Computed values

We ran LAK on r2SCAN geometries on an H atom (neighbours Ga at 1.64 Å (which has 3 O), Ga at 2.05 Å (3 O); nearest O at 2.56 and 2.73 Å) at an O vacancy holding one H (charge 0; as H on metal; the missing O was bonded to 3 Ga; nearest metals Ga at 1.8 Å, Ga at 2.2 Å, Ga at 2.2 Å, Ga at 3.0 Å and Ga at 3.2 Å) in amorphous Ga2O3 (remark: not checked against measurements; a learned potential made the glass; this form is never the stable one in HSE06) and found that its isotropic ¹H HFCC is -23.5 MHz, its ¹H A-tensor principal value (smallest by absolute value) is 9.6 MHz, its ¹H A-tensor principal value (middle by absolute value) is -39.6 MHz and its ¹H hyperfine coupling tensor principal component (largest in magnitude) is -40.5 MHz.
We ran LAK on r2SCAN geometries on an H atom (neighbours Zn at 1.79 Å (which has 5 O), Zn at 1.82 Å (3 O); nearest O at 2.31 and 2.51 Å) at interstitial H (charge 0; as H on metal; nearest metals Zn at 1.8 Å, Zn at 1.8 Å, Zn at 2.8 Å, Ga at 3.1 Å and Ga at 3.1 Å) in amorphous InGaZnO4 with a low mass density of 5.53 g cm⁻³ (remark: a learned potential made the glass; the structure isn't a minimum in HSE06; this form is never the stable one in HSE06) and found that its isotropic ¹H HFCC is 673 MHz, its ¹H A-tensor principal value (smallest by absolute value) is 670 MHz, its ¹H A-tensor principal value (middle by absolute value) is 673 MHz and its ¹H hyperfine coupling tensor principal component (largest in magnitude) is 676 MHz.
We ran HSE06 on r2SCAN geometries on an H atom (neighbours Ga at 1.59 Å (which has 3 O); nearest O at 2.50 and 2.60 Å) at an O vacancy holding one H (charge 0; as H on metal; the missing O was bonded to 1 In, 1 Ga and 2 Zn; nearest metals In at 1.7 Å, In at 2.2 Å, In at 2.3 Å, Zn at 2.9 Å and Ga at 3.4 Å) in amorphous mixed oxide of indium, gallium and zinc in the atomic proportions 4:2:3 (remark: not checked against measurements; a learned potential made the glass; this form is never the stable one in HSE06) and found that its isotropic ¹H HFCC is 6.1 MHz, its ¹H A-tensor principal value (smallest by absolute value) is 4.8 MHz, its ¹H A-tensor principal value (middle by absolute value) is 5.3 MHz and its ¹H hyperfine coupling tensor principal component (largest in magnitude) is 8.0 MHz.
We ran LAK on r2SCAN geometries on an H atom (neighbours Zn at 1.67 Å (which has 3 O), In at 1.83 Å (4 O); nearest O at 2.32 and 2.72 Å) at an O vacancy holding one H (charge 0; as H on metal; the missing O was bonded to 3 In and 1 Zn; nearest metals Ga at 1.7 Å, In at 1.8 Å, In at 2.3 Å, Zn at 2.9 Å and In at 3.6 Å) in amorphous In-Ga-Zn oxide (In:Ga:Zn = 2:1:1) (remark: not checked against measurements; a learned potential made the glass; this form is never the stable one in HSE06) and found that its isotropic ¹H HFCC is 8.5 MHz, its ¹H A-tensor principal value (smallest by absolute value) is 7.0 MHz, its ¹H A-tensor principal value (middle by absolute value) is 7.7 MHz and its ¹H hyperfine coupling tensor principal component (largest in magnitude) is 10.9 MHz.
We ran r²SCAN on an H atom (neighbours Ga at 2.06 Å (which has 4 O); nearest O at 2.21 and 2.46 Å; H at 2.20 Å) with the most spin in its sphere at an O vacancy holding two H (charge +1; as two H on metals; the missing O was bonded to 1 In and 3 Ga; nearest metals Ga at 2.1 Å, Ga at 2.3 Å, In at 2.3 Å, Ga at 2.9 Å and In at 3.6 Å) in amorphous InGaO_x (In/Ga = 1/5) (remark: a learned potential made the glass; the structure isn't a minimum in HSE06; this form is never the stable one in HSE06) and found that its isotropic ¹H HFCC is 1201 MHz, its ¹H A-tensor principal value (smallest by absolute value) is 1194 MHz, its ¹H A-tensor principal value (middle by absolute value) is 1201 MHz and its ¹H hyperfine coupling tensor principal component (largest in magnitude) is 1210 MHz.
When an H atom (neighbours Zn at 1.68 Å (which has 3 O); nearest O at 2.55 and 2.87 Å) with the most spin in its sphere at interstitial H (charge 0; as H on metal; nearest metals Zn at 1.7 Å, Zn at 2.8 Å, Ga at 3.2 Å, Ga at 3.3 Å and Ga at 3.4 Å) in amorphous Ga-Zn oxide (Ga:Zn = 2:1) is calculated with HSE06 on r2SCAN geometries (remark: a learned potential made the glass; this form is never the stable one in HSE06), the isotropic ¹H HFCC is 1041 MHz, the ¹H A-tensor principal value (smallest by absolute value) is 1038 MHz, the ¹H A-tensor principal value (middle by absolute value) is 1041 MHz and the ¹H hyperfine coupling tensor principal component (largest in magnitude) is 1043 MHz.
When an H atom (no metal; nearest O at 2.22 and 2.25 Å; H at 0.771 Å) at an O vacancy holding two H (charge +1; as H2; the missing O was bonded to 3 Ga; nearest metals Ga at 1.9 Å, Ga at 2.4 Å, Ga at 2.8 Å, Ga at 3.0 Å and Ga at 3.2 Å) in amorphous mixed oxide of indium, gallium and zinc in the atomic proportions 1:4:1 is calculated with LAK on r2SCAN geometries (remark: not checked against measurements; a learned potential made the glass; this form is never the stable one in HSE06), the isotropic ¹H HFCC is 268 MHz, the ¹H A-tensor principal value (smallest by absolute value) is 267 MHz, the ¹H A-tensor principal value (middle by absolute value) is 268 MHz and the ¹H hyperfine coupling tensor principal component (largest in magnitude) is 270 MHz.
We ran r²SCAN on an H atom (neighbours Zn at 1.66 Å (which has 4 O); nearest O at 2.66 and 2.68 Å) with the most spin in its sphere at interstitial H (charge 0; as H on metal; nearest metals Zn at 1.7 Å, Ga at 3.0 Å, Zn at 3.4 Å, In at 3.4 Å and In at 3.5 Å) in amorphous mixed oxide of indium, gallium and zinc in the atomic proportions 2:1:2 (remark: a learned potential made the glass; the structure isn't a minimum in HSE06; this form is never the stable one in HSE06) and found that its isotropic ¹H HFCC is 931 MHz, its ¹H A-tensor principal value (smallest by absolute value) is 930 MHz, its ¹H A-tensor principal value (middle by absolute value) is 931 MHz and its ¹H hyperfine coupling tensor principal component (largest in magnitude) is 933 MHz.
When an H atom (neighbours Zn at 1.74 Å (which has 4 O), In at 1.87 Å (5 O), In at 2.37 Å (5 O); nearest O at 2.60 and 2.63 Å) at an O vacancy holding one H (charge 0; as H on metal; the missing O was bonded to 2 In, 1 Ga and 1 Zn; nearest metals Zn at 1.9 Å, Ga at 2.0 Å, In at 2.1 Å, In at 2.2 Å and Ga at 3.7 Å) in amorphous mixed oxide of indium, gallium and zinc in the atomic proportions 3:1:2 is calculated with HSE06 on r2SCAN geometries (remark: not checked against measurements; a learned potential made the glass; it may ionize in a larger cell; this form is never the stable one in HSE06), the isotropic ¹H HFCC is 56.9 MHz, the ¹H A-tensor principal value (smallest by absolute value) is 50.3 MHz, the ¹H A-tensor principal value (middle by absolute value) is 52.0 MHz and the ¹H hyperfine coupling tensor principal component (largest in magnitude) is 68.4 MHz.
When an H atom (neighbours Ga at 1.58 Å (which has 3 O), In at 2.29 Å (5 O); nearest O at 2.75 and 2.84 Å) at an O vacancy holding one H (charge 0; as H on metal; the missing O was bonded to 2 In and 1 Ga; nearest metals Ga at 1.8 Å, In at 2.3 Å, In at 2.6 Å, In at 3.7 Å and In at 3.7 Å) in amorphous In-Ga oxide (In:Ga = 1:1) is calculated with LAK on r2SCAN geometries (remark: not checked against measurements; a learned potential made the glass; it may ionize in a larger cell; this form is never the stable one in HSE06), the isotropic ¹H HFCC is 15.7 MHz, the ¹H A-tensor principal value (smallest by absolute value) is 11.1 MHz, the ¹H A-tensor principal value (middle by absolute value) is 11.3 MHz and the ¹H hyperfine coupling tensor principal component (largest in magnitude) is 24.8 MHz.
When an H atom (neighbours Zn at 1.67 Å (which has 3 O), Zn at 1.73 Å (4 O); nearest O at 2.38 and 2.52 Å) with the most spin in its sphere at interstitial H (charge 0; as H on metal; nearest metals Zn at 1.7 Å, Zn at 1.7 Å, In at 3.0 Å, Ga at 3.3 Å and Zn at 3.7 Å) in amorphous mixed oxide of indium, gallium and zinc in the atomic proportions 5:1:6 is calculated with LAK on r2SCAN geometries (remark: a learned potential made the glass; the structure isn't a minimum in HSE06; this form is never the stable one in HSE06), the isotropic ¹H HFCC is 525 MHz, the ¹H A-tensor principal value (smallest by absolute value) is 523 MHz, the ¹H A-tensor principal value (middle by absolute value) is 524 MHz and the ¹H hyperfine coupling tensor principal component (largest in magnitude) is 528 MHz.
When an H atom (neighbours Zn at 2.16 Å (which has 5 O); nearest O at 2.24 and 2.46 Å) with the most spin in its sphere at interstitial H (charge 0; as H on metal; nearest metals Zn at 2.2 Å, In at 2.5 Å, In at 2.6 Å, In at 2.9 Å and Zn at 3.0 Å) in amorphous InZnO_x (In/Zn = 1/2) is calculated with r²SCAN (remark: a learned potential made the glass; the structure isn't a minimum in HSE06; this form is never the stable one in HSE06), the isotropic ¹H HFCC is 1184 MHz, the ¹H A-tensor principal value (smallest by absolute value) is 1178 MHz, the ¹H A-tensor principal value (middle by absolute value) is 1185 MHz and the ¹H hyperfine coupling tensor principal component (largest in magnitude) is 1188 MHz.
We ran LAK on r2SCAN geometries on an H atom (neighbours In at 1.93 Å (which has 4 O), In at 2.03 Å (4 O); nearest O at 2.77 and 2.79 Å) at an O vacancy holding one H (charge 0; as H on metal; the missing O was bonded to 2 In and 1 Ga; nearest metals In at 1.8 Å, Ga at 1.9 Å, In at 2.4 Å, Ga at 3.2 Å and Ga at 3.3 Å) in amorphous InGaO_x (In/Ga = 1/2) (remark: not checked against measurements; a learned potential made the glass; it may ionize in a larger cell; this form is never the stable one in HSE06) and found that its isotropic ¹H HFCC is 159 MHz, its ¹H A-tensor principal value (smallest by absolute value) is 149 MHz, its ¹H A-tensor principal value (middle by absolute value) is 152 MHz and its ¹H hyperfine coupling tensor principal component (largest in magnitude) is 176 MHz.
When an H atom (neighbours Zn at 1.72 Å (which has 3 O), Zn at 1.76 Å (4 O); nearest O at 2.41 and 2.44 Å) at interstitial H (charge 0; as H on metal; nearest metals Zn at 1.7 Å, Zn at 1.8 Å, Ga at 3.1 Å, Ga at 3.2 Å and Zn at 3.7 Å) in amorphous In-Ga-Zn oxide (In:Ga:Zn = 1:1:4) is calculated with LAK on r2SCAN geometries (remark: a learned potential made the glass; the structure isn't a minimum in HSE06; this form is never the stable one in HSE06), the isotropic ¹H HFCC is 617 MHz, the ¹H A-tensor principal value (smallest by absolute value) is 615 MHz, the ¹H A-tensor principal value (middle by absolute value) is 616 MHz and the ¹H hyperfine coupling tensor principal component (largest in magnitude) is 620 MHz.
When an H atom (neighbours Zn at 1.69 Å (which has 3 O), Zn at 1.75 Å (4 O); nearest O at 2.57 and 2.82 Å) at an O vacancy holding one H (charge 0; as H on metal; the missing O was bonded to 1 In and 2 Zn; nearest metals In at 1.6 Å, Zn at 2.2 Å, Zn at 2.4 Å, Zn at 3.1 Å and Ga at 3.4 Å) in amorphous mixed oxide of indium, gallium and zinc in the atomic proportions 1:1:2 is calculated with HSE06 on r2SCAN geometries (remark: not checked against measurements; a learned potential made the glass; it may ionize in a larger cell; this form is never the stable one in HSE06), the isotropic ¹H HFCC is 9.7 MHz, the ¹H A-tensor principal value (smallest by absolute value) is 8.8 MHz, the ¹H A-tensor principal value (middle by absolute value) is 9.3 MHz and the ¹H hyperfine coupling tensor principal component (largest in magnitude) is 10.9 MHz.
We ran r²SCAN on an H atom (neighbours Zn at 1.85 Å (which has 4 O), Zn at 1.98 Å (4 O), In at 2.35 Å (5 O); nearest O at 2.22 and 2.36 Å) with the most spin in its sphere at interstitial H (charge 0; as H on metal; nearest metals Zn at 1.8 Å, Zn at 2.0 Å, In at 2.3 Å, In at 3.0 Å and Zn at 3.1 Å) in amorphous InZnO_x (In/Zn = 1/3) (remark: a learned potential made the glass; the structure isn't a minimum in HSE06; this form is never the stable one in HSE06) and found that its isotropic ¹H HFCC is 854 MHz, its ¹H A-tensor principal value (smallest by absolute value) is 850 MHz, its ¹H A-tensor principal value (middle by absolute value) is 854 MHz and its ¹H hyperfine coupling tensor principal component (largest in magnitude) is 858 MHz.
When an H atom (neighbours Zn at 1.73 Å (which has 4 O), Zn at 1.79 Å (4 O); nearest O at 2.27 and 2.48 Å) with the most spin in its sphere at interstitial H (charge 0; as H on metal; nearest metals Zn at 1.7 Å, Zn at 1.8 Å, Zn at 2.4 Å, Zn at 2.7 Å and Zn at 3.4 Å) in amorphous GaZnO_x (Ga/Zn = 1/5) is calculated with r²SCAN (remark: a learned potential made the glass; the structure isn't a minimum in HSE06; this form is never the stable one in HSE06), the isotropic ¹H HFCC is 616 MHz, the ¹H A-tensor principal value (smallest by absolute value) is 614 MHz, the ¹H A-tensor principal value (middle by absolute value) is 616 MHz and the ¹H hyperfine coupling tensor principal component (largest in magnitude) is 617 MHz.
When an H atom (neighbours Zn at 1.64 Å (which has 3 O); nearest O at 2.26 and 2.38 Å; H at 2.12 Å) with the most spin in its sphere at an O vacancy holding two H (charge +1; as two H on metals; the missing O was bonded to 2 Ga and 2 Zn; nearest metals Ga at 2.0 Å, Zn at 2.0 Å, Zn at 2.3 Å, Ga at 2.4 Å and Ga at 3.3 Å) in amorphous GaZnO_x (Ga/Zn = 5/1) is calculated with LAK on r2SCAN geometries (remark: a learned potential made the glass; this form is never the stable one in HSE06), the isotropic ¹H HFCC is 802 MHz, the ¹H A-tensor principal value (smallest by absolute value) is 799 MHz, the ¹H A-tensor principal value (middle by absolute value) is 802 MHz and the ¹H hyperfine coupling tensor principal component (largest in magnitude) is 804 MHz.
When an H atom (neighbours Ga at 1.65 Å (which has 3 O), Zn at 1.95 Å (3 O), Zn at 2.25 Å (3 O); nearest O at 2.75 and 2.83 Å) at an O vacancy holding one H (charge 0; as H on metal; the missing O was bonded to 1 Ga and 3 Zn; nearest metals Ga at 1.8 Å, Zn at 2.1 Å, Zn at 2.2 Å, Zn at 3.0 Å and Ga at 3.3 Å) in amorphous GaZnO_x (Ga/Zn = 1/2) is calculated with LAK on r2SCAN geometries (remark: not checked against measurements; a learned potential made the glass; this form is never the stable one in HSE06), the isotropic ¹H HFCC is 15.7 MHz, the ¹H A-tensor principal value (smallest by absolute value) is 12.6 MHz, the ¹H A-tensor principal value (middle by absolute value) is 12.8 MHz and the ¹H hyperfine coupling tensor principal component (largest in magnitude) is 21.8 MHz.
When an H atom (neighbours In at 2.03 Å (which has 5 O), In at 2.12 Å (5 O); nearest O at 2.20 and 2.54 Å) with the most spin in its sphere at interstitial H (charge 0; as H on metal; nearest metals In at 2.0 Å, In at 2.1 Å, Zn at 3.1 Å, In at 3.2 Å and In at 3.5 Å) in amorphous In-Zn oxide (In:Zn = 5:1) is calculated with r²SCAN (remark: a learned potential made the glass; the structure isn't a minimum in HSE06; this form is never the stable one in HSE06), the isotropic ¹H HFCC is 840 MHz, the ¹H A-tensor principal value (smallest by absolute value) is 838 MHz, the ¹H A-tensor principal value (middle by absolute value) is 840 MHz and the ¹H hyperfine coupling tensor principal component (largest in magnitude) is 842 MHz.
When an H atom (neighbours Ga at 1.70 Å (which has 3 O), Ga at 1.75 Å (2 O); nearest O at 2.72 and 2.80 Å) at an O vacancy holding one H (charge 0; as H on metal; the missing O was bonded to 2 Ga and 1 Zn; nearest metals Ga at 1.6 Å, Ga at 1.9 Å, Zn at 2.5 Å, Zn at 3.0 Å and Zn at 3.3 Å) in amorphous GaZnO_x (Ga/Zn = 1/1) is calculated with LAK on r2SCAN geometries (remark: not checked against measurements; a learned potential made the glass; this form is never the stable one in HSE06), the isotropic ¹H HFCC is 108 MHz, the ¹H A-tensor principal value (smallest by absolute value) is 101 MHz, the ¹H A-tensor principal value (middle by absolute value) is 103 MHz and the ¹H hyperfine coupling tensor principal component (largest in magnitude) is 121 MHz.
We ran r²SCAN on an H atom (neighbours In at 1.79 Å (which has 4 O), In at 2.29 Å (3 O); nearest O at 2.71 and 2.71 Å) at an O vacancy holding one H (charge 0; as H on metal; the missing O was bonded to 4 In; nearest metals In at 2.1 Å, In at 2.1 Å, In at 2.6 Å, In at 2.6 Å and In at 2.9 Å) in amorphous mixed oxide of indium, gallium and zinc in the atomic proportions 3:1:1 (remark: not checked against measurements; a learned potential made the glass; it may ionize in a larger cell; this form is never the stable one in HSE06) and found that its isotropic ¹H HFCC is 34.7 MHz, its ¹H A-tensor principal value (smallest by absolute value) is 30.0 MHz, its ¹H A-tensor principal value (middle by absolute value) is 30.4 MHz and its ¹H hyperfine coupling tensor principal component (largest in magnitude) is 43.7 MHz.
We ran LAK on r2SCAN geometries on an H atom (neighbours Zn at 1.69 Å (which has 4 O), Zn at 1.73 Å (3 O); nearest O at 2.31 and 2.50 Å) at interstitial H (charge 0; as H on metal; nearest metals Zn at 1.7 Å, Zn at 1.7 Å, Zn at 2.4 Å, Zn at 2.7 Å and Zn at 2.8 Å) in amorphous InZnO_x (In/Zn = 1/5) (remark: a learned potential made the glass; this form is never the stable one in HSE06) and found that its isotropic ¹H HFCC is 523 MHz, its ¹H A-tensor principal value (smallest by absolute value) is 522 MHz, its ¹H A-tensor principal value (middle by absolute value) is 523 MHz and its ¹H hyperfine coupling tensor principal component (largest in magnitude) is 524 MHz.
We ran LAK on r2SCAN geometries on an H atom (neighbours Zn at 1.94 Å (which has 4 O), In at 2.17 Å (5 O); nearest O at 2.21 and 2.25 Å) with the most spin in its sphere at interstitial H (charge 0; as H on metal; nearest metals Zn at 1.9 Å, In at 2.2 Å, Ga at 2.2 Å, Ga at 3.1 Å and Ga at 3.3 Å) in amorphous In-Ga-Zn oxide (In:Ga:Zn = 1:3:2) (remark: a learned potential made the glass; the structure isn't a minimum in HSE06; this form is never the stable one in HSE06) and found that its isotropic ¹H HFCC is 1019 MHz, its ¹H A-tensor principal value (smallest by absolute value) is 1015 MHz, its ¹H A-tensor principal value (middle by absolute value) is 1020 MHz and its ¹H hyperfine coupling tensor principal component (largest in magnitude) is 1022 MHz.